Calculated properties

crystal; symmetry; system; functional; result
AlN (aluminum nitride); Fm-3m, cubic; (100)-oriented surface, terminated by AlN over AlN; r²SCAN; "outer atoms move out from slab middle (Al) -0.03 Å; outer atoms move out from slab middle (N) 0.04 Å"
(101)-oriented BaFMnP surface; P4/nmm, tetragonal; terminated by P over MnF; r²SCAN; outer atoms move out from slab middle (P) -0.18 Å